Relaxed structures from a DFT study of the reaction Cu(hfac)(vtms)* → Cu(CF3C(O)CC(CF3)O)(vtms)* + H* on Al-terminated θ-CuAl2(001) precovered with 1.6 CH3CH(CH2)CH3 per nm²

They can include metastable forms and reference structures, such as a clean host or a free molecule. Learned potentials proposed many of the starting structures, and made any amorphous part.

A slab (Al80C12Cu30H27), relaxed in rev-vdW-DF2 with the first 60 atoms held:
149
Lattice="13.5152 0 0 0 13.5152 0 0 0 27.5" pbc="T T F"
Al 2.275 0.068 6
Al 5.474 0.428 6
Al 13.447 2.275 6
Al 3.131 2.635 6
Al 7.681 2.771 6
Al 10.88 3.131 6
Al 5.338 4.978 6
Al 8.537 5.338 6
Al 13.087 5.474 6
Al 2.771 5.834 6
Al 10.744 7.681 6
Al 0.428 8.041 6
Al 4.978 8.177 6
Al 8.177 8.537 6
Al 2.635 10.384 6
Al 5.834 10.744 6
Al 10.384 10.88 6
Al 0.068 11.24 6
Al 8.041 13.087 6
Al 11.24 13.447 6
Cu 0 0 7.218
Cu 9.461 1.352 7.218
Cu 5.406 2.703 7.218
Cu 1.352 4.055 7.218
Cu 10.812 5.406 7.218
Cu 6.758 6.758 7.218
Cu 2.703 8.109 7.218
Cu 12.164 9.461 7.218
Cu 8.109 10.812 7.218
Cu 4.055 12.164 7.218
Al 3.987 0.924 8.435
Al 7.186 1.284 8.435
Al 11.736 1.419 8.435
Al 1.419 1.779 8.435
Al 9.393 3.627 8.435
Al 12.591 3.987 8.435
Al 3.627 4.122 8.435
Al 6.826 4.482 8.435
Al 1.284 6.33 8.435
Al 4.482 6.69 8.435
Al 9.033 6.826 8.435
Al 12.232 7.186 8.435
Al 6.69 9.033 8.435
Al 9.889 9.393 8.435
Al 0.924 9.529 8.435
Al 4.122 9.889 8.435
Al 12.096 11.736 8.435
Al 1.779 12.096 8.435
Al 6.33 12.232 8.435
Al 9.529 12.591 8.435
Cu 0 0 9.653
Cu 9.461 1.352 9.653
Cu 5.406 2.703 9.653
Cu 1.352 4.055 9.653
Cu 10.812 5.406 9.653
Cu 6.758 6.758 9.653
Cu 2.703 8.109 9.653
Cu 12.164 9.461 9.653
Cu 8.109 10.812 9.653
Cu 4.055 12.164 9.653
Al 2.275 0.077 10.815
Al 5.489 0.411 10.797
Al 13.403 2.267 10.78
Al 3.128 2.603 10.794
Al 10.869 3.109 10.815
Al 8.519 5.296 10.781
Al 13.083 5.458 10.84
Al 2.832 5.806 10.783
Al 10.725 7.676 10.807
Al 0.411 8.01 10.803
Al 5 8.235 10.777
Al 8.199 8.518 10.8
Al 2.615 10.399 10.8
Al 10.386 10.942 10.803
Al 0.075 11.241 10.814
Al 8.007 13.091 10.773
Al 7.667 2.772 10.854
Al 5.391 4.946 10.886
Al 5.849 10.806 10.899
Al 11.24 13.512 10.898
Cu 9.451 1.373 12.14
Cu 5.433 2.705 12.144
Cu 1.328 4.04 12.116
Cu 10.829 5.382 12.114
Cu 6.762 6.715 12.128
Cu 2.691 8.105 12.108
Cu 12.149 9.46 12.125
Cu 8.083 10.81 12.136
Cu 4.078 12.169 12.149
Cu 13.477 0.014 12.152
Al 7.104 1.03 13.015
Al 9.214 3.702 13.02
Al 12.502 3.718 12.994
Al 4.447 6.645 13.036
Al 6.631 9.003 13.036
Al 11.975 11.745 13.045
Al 3.962 0.94 13.078
Al 1.461 1.757 13.06
Al 3.602 4.136 13.065
Al 1.246 6.331 13.066
Al 9.033 6.772 13.105
Al 12.264 7.167 13.085
Al 9.846 9.292 13.053
Al 0.932 9.581 13.068
Al 4.146 9.853 13.055
Al 1.767 12.071 13.082
Al 9.464 12.599 13.086
Al 11.622 1.177 13.547
Al 6.617 4.548 13.492
Al 6.247 12.002 13.557
C 11.37 1.01 15.547
H 0.49 1.907 15.488
C 6.498 4.43 15.501
H 6.434 7.195 15.483
H 4.226 10.621 15.475
C 6.188 11.545 15.53
H 3.905 13.115 15.55
H 10.272 1.036 15.689
H 6.803 3.384 15.7
H 8.34 5.559 15.691
H 6.873 10.686 15.657
H 11.699 0.012 15.893
H 11.846 3.085 15.935
H 5.455 4.52 15.857
H 6.666 12.391 16.061
C 4.834 11.237 16.184
C 7.404 5.401 16.275
C 12.029 2.097 16.41
C 0.027 1.895 16.492
C 6.735 6.764 16.453
C 4.041 12.513 16.465
H 0.265 0.917 16.946
H 7.407 7.484 16.948
H 3.04 12.29 16.868
H 0.515 2.68 17.088
H 5.826 6.667 17.071
H 5.504 9.452 17.246
H 4.573 13.142 17.198
H 8.362 3.873 17.506
C 4.99 10.401 17.458
C 7.825 4.825 17.632
C 11.421 2.145 17.816
H 10.336 2.325 17.771
H 4.012 10.169 17.909
H 8.485 5.519 18.178
H 5.588 10.949 18.205
H 11.581 1.187 18.338
H 6.939 4.632 18.259
H 11.875 2.943 18.425
